Relaxed structures from a DFT study of these cases:
- an O vacancy with added 2 H near the interface of HfO2/SiO2 on Si(001) (model 2)
- an O vacancy near the interface of HfO2/SiO2 on Si(001) (model 2)

They can include metastable forms and reference structures, such as a clean host or a free molecule. Learned potentials proposed many of the starting structures, and made any amorphous part.

A periodic cell (H6Hf33O129Si122), relaxed in r2SCAN:
290
Lattice="10.8885 0 0 0 10.8885 0 -0.2638 -0.329 39.0348" pbc="T T T"
O 7.962 7.999 0.193
O 2.759 8.082 0.248
O 2.674 2.591 0.35
Si 7.367 1.641 0.633
Si 1.668 6.907 0.586
Si 9.035 9.188 0.554
Si 1.583 1.439 0.735
Si 8.985 3.453 0.717
Si 6.848 6.894 0.672
Si 3.859 9.205 0.735
Si 3.756 3.728 0.796
Si 10.793 8.037 1.729
Si 5.476 2.54 1.851
Si 8.039 5.253 1.905
Si 10.782 2.55 1.96
Si 2.684 10.744 2.036
Si 8.108 10.774 2.038
Si 2.633 5.331 2.067
Si 5.381 8.049 2.079
Si 9.477 6.655 3.197
Si 4.105 1.222 3.311
Si 6.707 3.935 3.322
Si 1.22 3.962 3.343
Si 1.232 9.355 3.26
Si 9.53 1.166 3.392
Si 4.035 6.649 3.405
Si 6.714 9.451 3.397
Si 2.678 2.596 4.635
Si 8.131 8.022 4.628
Si 8.109 2.572 4.665
Si 5.38 5.272 4.731
Si 10.777 5.335 4.681
Si 2.618 8.031 4.666
Si -0.03 10.697 4.728
Si 5.364 10.774 4.763
Si 1.342 1.215 6.023
Si 9.445 3.946 6.041
Si 1.28 6.67 6.042
Si 6.767 6.665 6.022
Si 6.753 1.244 6.072
Si 4.003 3.933 6.073
Si 3.977 9.386 6.057
Si 9.464 9.358 6.061
Si -0.043 2.578 7.369
Si 5.39 2.593 7.435
Si 2.644 5.318 7.41
Si 8.098 5.306 7.407
Si 5.374 8.014 7.378
Si 10.829 8.015 7.426
Si 8.103 10.747 7.406
Si 2.657 10.761 7.431
Si 9.477 1.23 8.749
Si 6.728 9.376 8.748
Si 4.027 1.228 8.782
Si 1.293 3.944 8.76
Si 6.754 3.963 8.796
Si 4.021 6.67 8.778
Si 9.461 6.651 8.77
Si 1.294 9.391 8.784
Si 2.67 2.609 10.126
Si 8.155 2.612 10.137
Si 10.811 5.289 10.126
Si 8.087 8.011 10.108
Si 5.388 10.744 10.114
Si 10.788 10.73 10.122
Si 5.379 5.31 10.153
Si 2.677 8.052 10.152
Si 1.269 1.231 11.416
Si 6.783 1.211 11.43
Si 4.045 3.941 11.53
Si 1.279 6.661 11.457
Si 6.75 6.674 11.508
Si 4.046 9.423 11.527
Si 9.419 9.356 11.493
Si 9.492 3.973 11.57
Si 2.623 -0.064 12.791
Si 5.471 2.537 12.827
Si 2.662 5.362 12.833
Si 10.789 7.989 12.834
Si 8.07 10.746 12.843
Si 0.015 2.571 12.87
Si 8.091 5.346 12.928
Si 5.442 8.066 12.886
Si 1.26 9.423 14.086
Si 9.459 1.217 14.157
Si 3.985 1.271 14.166
Si 1.435 3.909 14.235
Si 4.026 6.747 14.192
Si 6.758 3.931 14.269
Si 9.461 6.688 14.329
Si 6.809 9.365 14.334
H 6.611 1.29 15.415
Si 3.399 3.172 15.43
Si 10.581 4.916 15.358
Si 4.965 4.966 15.37
Si 7.797 2.18 15.498
H 9.524 3.881 15.527
Si 2.71 8.245 15.464
Si 10.662 10.585 15.457
O 5.948 10.011 15.598
Si 8.437 8.381 15.696
Si 4.533 10.733 16.002
O 9.615 9.461 16.066
O 3.499 9.468 16.253
O 1.91 7.295 16.52
H 0.452 0.344 16.613
H 5.281 5.272 16.795
O 0.218 5.214 16.87
O 3.735 2.722 16.998
O 8.233 2.072 17.093
O 7.691 8.174 17.159
Si 1.07 6.382 17.54
Si 4.491 1.513 17.802
O -0.018 7.347 18.236
Si 7.597 1.378 18.425
O 6.002 1.802 18.411
O 7.605 10.622 18.365
O 2.085 5.593 18.535
Si 7.583 9.012 18.552
O 3.786 7.47 19.041
O 3.497 1.473 19.136
O 6.276 8.479 19.389
O 4.191 9.989 19.383
O 8.837 8.553 19.484
Si 10.307 7.875 19.639
O 8.512 1.905 19.661
Si 3.026 6.189 19.693
Si 4.72 8.535 19.833
Si 3.604 0.326 20.24
O 4.178 5.215 20.231
O 0.529 8.768 20.327
O 10.375 3.751 20.584
O 9.945 6.556 20.584
Si 9.576 2.333 20.848
O 6.78 5.782 20.79
O 1.983 6.548 20.911
O 2.206 -0.157 20.959
O 10.693 1.11 21.02
Si 5.394 5.122 21.293
O 4.239 8.359 21.393
O 4.557 0.692 21.48
O 5.524 3.566 21.672
Hf 8.252 6.685 21.728
Hf 1.935 8.489 21.729
O 6.958 10.45 21.709
Hf 0.219 5.193 21.818
Si 0.995 0.519 21.934
O 8.74 2.392 22.245
O 9.103 8.63 22.249
Si 5.668 0.208 22.51
O 6.814 7.952 22.643
Si 7.698 9.353 22.664
O 0.666 9.999 22.718
O 9.192 5.413 22.838
O 5.058 5.765 22.802
O 1.657 1.565 22.925
O 0.556 7.346 22.989
O -0.011 3.67 23.062
O 2.023 5 23.125
O 6.069 1.477 23.454
O 2.913 8.178 23.524
Hf 5.395 3.502 23.614
Hf 4.913 7.715 23.631
O 5.361 9.971 23.672
Hf 9.114 3.322 23.948
Hf 1.617 3.175 24.127
Hf 10.366 8.854 24.053
O 8.116 10.06 24.059
O 3.675 2.77 24.314
O 7.184 3.975 24.277
Hf 1.941 6.545 24.469
O 8.937 7.721 24.993
Hf 6.684 0.367 25.224
O -0.129 2.401 25.223
O 3.8 6.53 25.181
O 8.257 1.85 25.285
O 0.623 5.21 25.341
O 6.135 7.492 25.288
O 0.071 10.248 25.438
O 0.653 7.818 25.632
O 5.2 4.334 25.863
O 9.081 4.472 25.935
O 5.822 1.918 26.148
O 2.047 3.344 26.146
Hf 9.958 6.329 26.131
Hf 9.8 0.821 26.298
Hf 3.906 2.68 26.428
Hf 7.155 3.577 26.399
O 5.711 10.001 26.438
Hf 7.477 8.534 26.467
O 8.211 10.457 26.542
Hf 5.15 6.251 26.753
Hf 0.224 3.7 27.032
O 3.308 0.884 27.203
Hf 1.214 9.438 27.168
O 3.094 8.718 27.28
O 6.832 5.213 27.53
O 8.941 7.525 27.497
O 9.724 2.319 27.691
O 0.048 0.042 27.898
O -0.158 5.55 27.868
O 6.228 7.743 27.855
Hf 4.508 10.066 28.138
O 3.81 6.107 28.242
O 7.236 2.776 28.303
O 3.85 3.382 28.336
O 1.113 2.684 28.523
O 0.745 8.043 28.504
O 6.457 10.064 29.088
Hf 2.835 1.726 29.156
Hf 2.723 7.618 29.247
O 2.351 10.192 29.186
Hf 9.918 7.113 29.302
O 4.632 0.818 29.381
Hf 10.481 1.365 29.453
Hf 7.161 4.474 29.522
O 8.603 0.712 29.621
Hf 6.606 1.249 29.564
O 8.875 5.419 29.738
O 4.42 8.564 29.663
Hf 6.373 8.075 29.909
Hf 4.102 4.666 30.001
O 5.903 5.984 29.994
O 8.514 8.376 30.095
O 5.66 3.156 30.264
O 1.431 1.23 30.518
O 2.69 5.957 30.508
O 2.897 3.172 30.817
O 10.486 10.415 30.797
O 10.462 2.833 31.041
O -0.171 6.434 31.008
O 1.851 8.199 31.054
Hf 1.62 10.168 31.184
Hf 8.508 10.276 31.241
O 7.842 3.795 31.373
O 7.019 1.084 31.502
Hf 9.691 4.706 31.57
O 6.751 9.185 31.676
Hf 1.359 2.697 32.028
O 3.371 10.395 32.049
O 4.93 4.693 32.141
Hf 1.551 6.514 32.243
Hf 6.149 2.846 32.322
O 0.8 4.57 32.479
O 5.396 7.383 32.568
O 1.11 0.71 32.92
O 4.715 1.585 32.908
Si 4.745 5.978 33.145
Si 6.175 8.707 33.126
O 8.845 10.327 33.214
Si 4.187 0.118 33.289
O 9.007 5.382 33.279
O 3.183 6.238 33.352
O 0.588 7.609 33.578
O 5.277 9.89 33.76
O 6.59 3.322 34.179
O 7.399 8.411 34.156
Si 1.661 0.905 34.431
O 1.589 2.605 34.379
O 5.616 5.755 34.478
O 3.147 0.326 34.559
Si 8.545 9.522 34.588
Si 9.253 5.149 34.846
O 10.199 3.815 34.998
Si 0.048 7.649 35.084
Si 6.413 4.544 35.198
O 9.915 8.903 35.216
Si 0.811 3.568 35.523
O 10.054 6.364 35.516
O 0.753 0.393 35.65
O 7.888 4.991 35.687
O 1.645 4.905 35.751
O 7.9 10.388 35.818
O 1.346 7.551 36.092
O 5.506 4.261 36.505
Si 1.947 6.176 36.733
O 0.743 2.669 36.865
O 3.566 6.19 36.915
Si 0.232 1.133 37.006
O 9.52 1.09 37.093
Si 8.35 -0.019 37.291
Si 4.699 5.197 37.542
O 7.124 0.68 38.116
O 1.171 5.894 38.146
O 8.999 9.652 38.17
O 0.854 0.465 38.333
H 9.1 3.512 38.367
O 5.768 6.075 38.382
O 3.939 4.133 38.468
H 4.227 9.472 38.564

A periodic cell (H6Hf33O129Si122), relaxed in r2SCAN:
290
Lattice="10.8885 0 0 0 10.8885 0 -0.2638 -0.329 39.0348" pbc="T T T"
O 7.97 8.083 0.168
O 2.763 8.154 0.223
O 2.682 2.661 0.33
Si 9.046 9.267 0.535
Si 7.378 1.721 0.607
Si 1.679 6.976 0.568
Si 6.858 6.974 0.64
Si 1.59 1.512 0.723
Si 8.995 3.534 0.686
Si 3.862 9.282 0.703
Si 3.757 3.8 0.785
Si 10.802 8.114 1.702
Si 5.486 2.617 1.825
Si 10.789 2.633 1.933
Si 8.048 5.336 1.87
Si 5.388 8.129 2.044
Si 2.695 10.819 2.015
Si 8.116 10.856 2.015
Si 2.638 5.405 2.054
Si 9.479 6.738 3.166
Si 1.237 9.435 3.232
Si 4.113 1.303 3.284
Si 1.221 4.041 3.322
Si 6.714 4.022 3.287
Si 9.537 1.253 3.364
Si 4.044 6.732 3.375
Si 6.715 9.534 3.366
Si 2.684 2.676 4.607
Si 8.118 2.668 4.629
Si 10.777 5.42 4.65
Si 2.624 8.113 4.632
Si 8.134 8.108 4.596
Si 5.369 -0.032 4.734
Si 5.39 5.357 4.698
Si -0.024 10.782 4.697
Si 1.349 1.297 5.994
Si 6.762 1.34 6.023
Si 4.01 4.019 6.037
Si 9.447 4.041 6.015
Si 1.28 6.756 6.001
Si 6.77 6.753 5.991
Si 9.465 9.449 6.025
Si 3.978 9.468 6.023
Si -0.036 2.669 7.331
Si 5.376 8.102 7.344
Si 2.659 -0.052 7.401
Si 8.106 -0.036 7.359
Si 5.404 2.681 7.391
Si 2.644 5.405 7.362
Si 8.103 5.405 7.383
Si 10.832 8.103 7.383
Si 4.047 1.304 8.728
Si 9.481 1.328 8.71
Si 1.302 4.033 8.716
Si 4.009 6.758 8.732
Si 9.462 6.765 8.743
Si 6.729 9.487 8.692
Si 6.759 4.052 8.76
Si 1.285 9.47 8.754
Si 5.391 -0.065 10.084
Si 10.779 -0.067 10.083
Si 2.694 2.682 10.054
Si 8.168 2.708 10.107
Si 5.371 5.404 10.095
Si 10.815 5.382 10.075
Si 2.665 8.128 10.122
Si 8.101 8.17 10.063
Si 1.294 1.309 11.339
Si 6.8 1.291 11.389
Si 1.261 6.739 11.431
Si 6.73 6.826 11.391
Si 4.053 4.004 11.461
Si 9.51 4.08 11.532
Si 4.033 9.502 11.493
Si 9.404 9.511 11.51
Si 2.603 0.012 12.758
Si 0.067 2.641 12.79
Si 5.491 2.615 12.764
Si 2.637 5.368 12.755
Si 8.065 5.528 12.786
Si 5.431 8.146 12.839
Si 10.758 8.087 12.8
Si 8.061 0.027 12.911
Si 4.019 1.332 14.107
Si 6.805 4.067 14.109
Si 4.022 6.717 14.062
Si 1.252 9.471 14.073
Si 9.524 1.419 14.196
Si 1.434 3.962 14.223
Si 9.379 6.831 14.284
Si 6.665 9.555 14.326
Si 10.434 4.935 15.22
Si 8.673 3.313 15.338
Si 5.019 5.014 15.3
Si 2.724 8.166 15.338
Si 10.669 10.675 15.434
Si 3.482 3.197 15.468
Si 4.826 10.519 15.542
Si 8.303 8.541 15.691
O 3.783 9.292 15.924
O 9.486 9.65 16.035
O 1.904 7.298 16.47
H 0.466 0.341 16.634
O 0.114 5.231 16.735
H 5.354 5.386 16.705
H 8.376 3.358 16.789
H 8.577 0.178 16.895
O 5.043 0.344 16.993
O 3.938 2.751 17.022
O 8.205 1.038 17.137
O 7.626 8.312 17.192
Si 1.03 6.337 17.435
Si 4.711 1.638 17.915
O -0.043 7.286 18.198
O 2.022 5.477 18.411
Si 7.591 1.09 18.643
O 6.178 1.932 18.592
Si 7.451 8.808 18.73
O 3.594 7.399 18.972
O 7.354 10.391 18.976
O 3.63 1.407 19.131
O 6.148 8.107 19.411
O 4.23 9.871 19.39
Si 2.949 6.044 19.603
Si 10.282 7.7 19.638
O 8.715 8.211 19.587
O 8.617 1.779 19.683
Si 4.602 8.365 19.796
O 4.182 5.152 20.133
Si 3.658 0.231 20.219
O 0.456 8.641 20.337
O 10.429 3.61 20.6
O 9.977 6.378 20.577
O 6.789 5.588 20.808
O 1.915 6.346 20.846
Si 9.631 2.206 20.899
O 2.234 10.643 20.901
O 10.731 0.979 21.082
Si 5.352 4.986 21.251
O 4.109 8.149 21.337
O 4.588 0.611 21.465
O 5.434 3.424 21.64
Hf 8.241 6.571 21.675
Hf 1.929 8.311 21.679
Hf 0.235 5.069 21.826
Si 1.065 0.385 21.942
O 6.939 10.34 21.869
O 8.759 2.273 22.277
O 9.064 8.581 22.384
Si 5.571 0.041 22.584
O 6.763 7.772 22.594
O 0.751 9.848 22.706
O 9.17 5.296 22.807
O 5.004 5.608 22.77
Si 7.6 9.178 22.788
O 1.714 1.42 22.957
O 0.54 7.168 22.961
O 0 3.546 23.073
O 2.045 4.855 23.138
O 2.841 7.995 23.483
O 5.071 9.714 23.534
O 5.948 1.294 23.573
Hf 5.359 3.453 23.59
Hf 4.859 7.614 23.616
Hf 9.115 3.26 23.956
Hf 10.466 8.697 24.032
Hf 1.619 3.043 24.139
O 7.158 3.851 24.255
O 7.728 9.765 24.29
O 3.687 2.703 24.358
Hf 1.946 6.395 24.477
O 8.981 7.629 24.954
O -0.112 2.323 25.244
O 3.781 6.469 25.213
O 8.281 1.808 25.323
O 0.573 5.12 25.331
O 6.113 7.438 25.256
Hf 6.701 0.418 25.358
O 0.033 10.144 25.424
O 0.688 7.715 25.621
O 5.215 4.347 25.851
O 9.051 4.426 25.926
Hf 9.952 6.267 26.142
O 2.051 3.33 26.151
Hf 9.837 0.762 26.334
O 5.83 1.941 26.294
Hf 7.522 8.53 26.337
Hf 7.15 3.593 26.418
O 5.679 10.019 26.448
Hf 3.924 2.736 26.454
O 8.235 10.451 26.622
Hf 5.165 6.278 26.773
Hf 0.228 3.655 27.042
O 3.113 8.774 27.233
Hf 1.213 9.356 27.158
O 3.343 0.968 27.303
O 6.824 5.22 27.547
O 8.97 7.531 27.461
O 9.759 2.268 27.711
O 6.298 7.771 27.794
O 0.119 0.013 27.9
O -0.179 5.491 27.874
Hf 4.492 10.123 28.155
O 7.289 2.806 28.332
O 3.883 3.512 28.346
O 3.839 6.201 28.286
O 0.768 7.957 28.484
O 1.139 2.703 28.55
O 6.48 10.13 29.068
Hf 2.927 1.897 29.216
O 2.345 9.992 29.235
Hf 9.934 7.102 29.291
Hf 2.74 7.718 29.31
O 4.623 0.83 29.474
Hf 10.545 1.35 29.471
Hf 7.179 4.489 29.54
Hf 6.624 1.272 29.584
O 8.636 0.759 29.669
O 4.494 8.602 29.651
O 8.887 5.429 29.756
Hf 6.45 8.133 29.822
Hf 4.152 4.799 30.029
O 5.957 6.049 30.001
O 8.584 8.427 30.061
O 5.658 3.201 30.272
O 1.537 1.235 30.515
O 2.736 6.041 30.567
O 2.912 3.288 30.837
O 10.526 10.463 30.814
O 10.514 2.829 31.048
O -0.141 6.415 30.997
O 1.826 8.212 31.125
Hf 1.655 10.177 31.218
Hf 8.542 10.299 31.25
O 7.862 3.791 31.382
O 7.003 1.1 31.523
Hf 9.715 4.701 31.579
O 6.805 9.152 31.661
Hf 1.401 2.72 32.043
O 4.97 4.771 32.15
O 3.405 10.369 32.087
Hf 6.145 2.88 32.324
Hf 1.553 6.517 32.284
O 0.802 4.572 32.512
O 5.327 7.468 32.664
O 1.156 0.742 32.934
O 4.655 1.657 32.864
Si 6.195 8.757 33.126
Si 4.743 6.026 33.191
O 8.873 10.36 33.219
Si 4.216 0.168 33.287
O 9.023 5.392 33.281
O 3.17 6.214 33.409
O 0.561 7.623 33.587
O 5.377 10.012 33.739
O 6.571 3.326 34.192
O 7.415 8.448 34.163
Si 1.706 0.94 34.445
O 1.629 2.639 34.389
O 5.64 5.777 34.502
O 3.193 0.362 34.577
Si 8.554 9.561 34.593
Si 9.267 5.164 34.85
O 10.225 3.84 35
Si 0.035 7.677 35.096
Si 6.422 4.553 35.21
O 9.915 8.939 35.237
Si 0.84 3.605 35.521
O 10.044 6.39 35.531
O 0.787 0.428 35.657
O 1.66 4.949 35.747
O 7.905 4.979 35.691
O 7.908 10.447 35.806
O 1.344 7.593 36.09
O 5.516 4.287 36.523
Si 1.962 6.223 36.721
O 0.776 2.711 36.866
O 3.582 6.251 36.887
Si 0.251 1.18 37
O 9.537 1.156 37.065
Si 8.363 0.053 37.271
Si 4.711 5.261 37.526
O 7.137 0.759 38.092
O 1.193 5.941 38.139
O 9.015 9.732 38.156
O 0.855 0.515 38.335
H 9.111 3.588 38.335
O 5.785 6.151 38.349
O 3.935 4.226 38.469
H 4.223 9.55 38.53

A periodic cell (H6Hf33O129Si122, charge +2), relaxed in r2SCAN:
290
Lattice="10.8885 0 0 0 10.8885 0 -0.2638 -0.329 39.0348" pbc="T T T"
O 7.955 7.992 0.192
O 2.743 8.079 0.248
O 2.664 2.582 0.347
Si 9.025 9.186 0.531
Si 7.356 1.636 0.606
Si 1.656 6.897 0.557
Si 1.57 1.431 0.711
Si 8.973 3.45 0.688
Si 6.837 6.887 0.65
Si 3.848 9.202 0.708
Si 3.746 3.723 0.771
Si 10.781 8.03 1.702
Si 5.466 2.534 1.825
Si 10.768 2.545 1.933
Si 8.028 5.245 1.882
Si 2.618 5.323 2.045
Si 2.672 10.737 2.013
Si 8.094 10.771 2.019
Si 5.369 8.044 2.055
Si 9.463 6.649 3.17
Si 1.218 9.347 3.232
Si 4.093 1.218 3.282
Si 6.694 3.927 3.296
Si 1.204 3.954 3.317
Si 9.517 1.163 3.366
Si 4.021 6.643 3.376
Si 6.698 9.447 3.373
Si 2.663 2.587 4.605
Si 8.095 2.566 4.638
Si 2.602 8.021 4.635
Si 8.114 8.015 4.598
Si 5.365 5.265 4.701
Si 10.76 5.327 4.654
Si 10.843 10.688 4.698
Si 5.344 10.769 4.736
Si 1.327 1.205 5.991
Si 6.739 1.235 6.039
Si 3.987 3.925 6.041
Si 9.427 3.942 6.016
Si 1.263 6.662 6.011
Si 6.748 6.659 5.992
Si 3.957 9.377 6.025
Si 9.447 9.351 6.03
Si 10.83 2.568 7.334
Si 5.357 8.011 7.345
Si 5.377 2.584 7.395
Si 2.626 5.308 7.376
Si 8.078 5.305 7.381
Si 10.809 8.003 7.393
Si 2.63 10.741 7.401
Si 8.083 10.735 7.374
Si 4.019 1.204 8.727
Si 9.459 1.219 8.709
Si 1.273 3.935 8.724
Si 3.993 6.674 8.737
Si 9.441 6.65 8.746
Si 6.718 9.358 8.722
Si 6.732 3.958 8.763
Si 1.262 9.374 8.763
Si 2.66 2.577 10.056
Si 8.148 2.608 10.094
Si 5.36 5.328 10.103
Si 10.789 5.282 10.093
Si 2.64 8.031 10.131
Si 8.079 8.01 10.103
Si 5.366 10.721 10.073
Si 10.741 10.709 10.096
Si 1.252 1.21 11.345
Si 6.775 1.195 11.364
Si 4.001 3.952 11.432
Si 1.227 6.651 11.449
Si 9.478 3.966 11.54
Si 6.734 6.663 11.487
Si 4.029 9.398 11.489
Si 9.387 9.359 11.524
Si 5.487 2.591 12.687
Si 2.559 10.766 12.73
Si 0.019 2.548 12.801
Si 2.602 5.294 12.775
Si 8.017 -0.108 12.861
Si 8.072 5.323 12.914
Si 5.401 8.035 12.861
Si 10.76 7.978 12.87
Si 3.853 1.465 13.884
Si 9.534 1.184 14.126
Si 4.003 6.624 14.096
Si 1.276 9.384 14.137
Si 1.397 3.852 14.236
Si 6.722 3.889 14.246
Si 6.718 9.393 14.324
Si 9.352 6.712 14.371
H 4.68 0.414 14.683
Si 10.614 5.001 15.349
Si 4.966 4.942 15.375
Si 2.742 8.077 15.394
Si 8.305 2.598 15.499
Si 3.403 3.167 15.47
Si 10.67 10.552 15.497
H 9.426 3.86 15.605
Si 8.321 8.444 15.75
Si 5.025 10.205 15.827
O 3.821 9.167 16.046
O 9.548 9.478 16.044
O 1.909 7.262 16.518
H 0.411 0.319 16.672
H 5.283 5.291 16.788
O 0.256 5.187 16.854
O 5.037 0.344 17.045
O 8.143 2.01 16.987
O 3.818 2.633 16.97
O 7.534 8.337 17.183
Si 1.091 6.363 17.592
Si 4.651 1.661 17.967
O -0.025 7.297 18.256
O 7.571 -0.156 18.433
Si 7.643 1.479 18.482
O 2.141 5.582 18.534
O 6.109 2.075 18.558
Si 7.57 9.116 18.639
O 3.844 7.454 19.039
O 3.597 1.507 19.187
O 8.905 8.652 19.399
O 4.134 9.985 19.382
O 6.285 8.56 19.467
O 8.665 2.031 19.58
Si 3.065 6.192 19.724
Si 10.316 7.886 19.669
Si 4.707 8.555 19.868
O 4.211 5.21 20.25
Si 3.612 0.322 20.281
O 0.574 8.767 20.301
O 10.456 3.834 20.571
O 9.908 6.592 20.61
O 6.805 5.788 20.826
Si 9.66 2.431 20.866
O 1.998 6.559 20.904
O 2.2 -0.111 20.963
O 10.731 1.175 21.041
Si 5.416 5.134 21.34
O 4.216 8.382 21.409
O 4.586 0.666 21.498
O 5.529 3.577 21.711
O 6.979 10.44 21.697
Hf 8.261 6.665 21.828
Hf 1.933 8.502 21.776
Hf 0.263 5.24 21.888
Si 1.006 0.549 21.97
O 8.749 2.482 22.204
O 9.116 8.614 22.218
Si 5.708 0.199 22.526
O 6.835 7.964 22.691
Si 7.734 9.359 22.664
O 0.659 10.01 22.71
O 5.073 5.803 22.824
O 9.255 5.421 22.918
O 1.688 1.56 22.975
O 0.032 3.649 23.042
O 0.572 7.361 22.994
O 2.041 5.035 23.147
O 6.123 1.473 23.444
O 2.93 8.199 23.555
Hf 5.43 3.464 23.658
Hf 4.935 7.718 23.691
O 5.416 9.974 23.698
Hf 9.153 3.339 23.968
O 8.213 10.104 24.017
Hf 10.358 8.886 24.095
Hf 1.647 3.196 24.155
O 3.69 2.762 24.326
O 7.22 3.987 24.28
Hf 1.957 6.573 24.513
O 8.938 7.743 25.009
Hf 6.73 0.361 25.233
O -0.098 2.421 25.237
O 3.819 6.54 25.206
O 8.291 1.855 25.281
O 0.632 5.22 25.342
O 6.156 7.49 25.331
O 0.107 10.269 25.45
O 0.651 7.832 25.638
O 5.223 4.329 25.869
O 9.102 4.478 25.94
O 5.843 1.925 26.099
Hf 9.964 6.34 26.145
O 2.08 3.376 26.165
Hf 9.827 0.836 26.311
Hf 3.922 2.659 26.449
Hf 7.181 3.581 26.41
Hf 7.467 8.533 26.538
O 5.744 10.006 26.457
O 8.243 10.45 26.528
Hf 5.162 6.232 26.788
Hf 0.248 3.712 27.054
O 3.315 0.864 27.195
Hf 1.247 9.463 27.209
O 3.112 8.691 27.301
O 6.856 5.212 27.542
O 8.943 7.516 27.52
O 9.735 2.337 27.7
O 0.056 0.056 27.911
O -0.138 5.562 27.875
O 6.204 7.736 27.899
Hf 4.53 10.032 28.158
O 7.229 2.761 28.3
O 3.811 6.07 28.256
O 3.873 3.348 28.351
O 1.131 2.679 28.531
O 0.751 8.051 28.517
O 6.471 10.034 29.109
Hf 2.836 1.689 29.163
O 2.354 10.21 29.173
Hf 9.923 7.111 29.326
Hf 2.726 7.58 29.255
O 4.643 0.794 29.378
Hf 10.479 1.371 29.466
Hf 7.173 4.455 29.538
O 8.607 0.7 29.613
Hf 6.612 1.233 29.571
O 8.889 5.405 29.745
O 4.409 8.544 29.692
Hf 4.107 4.629 30.019
O 5.904 5.951 30.006
Hf 6.355 8.044 29.971
O 8.501 8.347 30.125
O 5.674 3.13 30.279
O 1.424 1.216 30.525
O 2.694 5.929 30.521
O 2.908 3.136 30.83
O 10.485 10.398 30.792
O 10.466 2.83 31.049
O -0.162 6.426 31.022
O 1.86 8.187 31.054
Hf 1.615 10.156 31.189
Hf 8.508 10.262 31.236
O 7.851 3.788 31.387
O 7.038 1.073 31.506
Hf 9.698 4.701 31.585
O 6.738 9.204 31.693
Hf 1.362 2.684 32.034
O 3.367 10.399 32.048
O 4.929 4.663 32.153
Hf 6.162 2.819 32.335
Hf 1.563 6.505 32.252
O 0.811 4.56 32.493
O 5.441 7.35 32.527
O 1.099 0.691 32.919
O 4.749 1.548 32.946
Si 4.762 5.964 33.135
Si 6.174 8.688 33.133
O 8.857 10.31 33.209
Si 4.184 0.091 33.304
O 9.01 5.384 33.291
O 3.207 6.255 33.353
O 0.591 7.606 33.581
O 5.241 9.832 33.782
O 6.613 3.317 34.185
O 7.402 8.397 34.16
Si 1.651 0.884 34.427
O 1.585 2.585 34.38
O 5.63 5.756 34.475
O 3.133 0.302 34.567
Si 8.548 9.509 34.578
Si 9.257 5.146 34.855
O 10.197 3.806 35.006
Si 0.047 7.644 35.083
Si 6.427 4.543 35.192
O 9.91 8.893 35.227
Si 0.811 3.555 35.515
O 10.068 6.353 35.529
O 0.73 0.38 35.645
O 1.654 4.889 35.742
O 7.894 4.994 35.704
O 7.899 10.388 35.803
O 1.348 7.55 36.094
O 5.509 4.254 36.496
Si 1.945 6.168 36.709
O 0.743 2.661 36.866
O 3.561 6.19 36.912
Si 0.22 1.129 36.992
O 9.507 1.098 37.106
Si 8.342 -0.019 37.269
Si 4.694 5.191 37.516
O 7.108 0.67 38.103
O 1.169 5.878 38.132
O 8.987 9.654 38.162
O 0.839 0.451 38.323
H 9.094 3.521 38.345
O 5.757 6.068 38.374
O 3.937 4.131 38.457
H 4.217 9.47 38.54
